Calculated properties

formula & symmetry & functional & result \\
\hline
monoclinic Cd1 I6 Sn2 & C2/m & r2SCAN+rVV10 & B0 16 GPa \\
monoclinic O5 Sr1 Ti2 & C2 & r²SCAN & net magnetic moment μ 0.00 Bohr magnetons per atom \\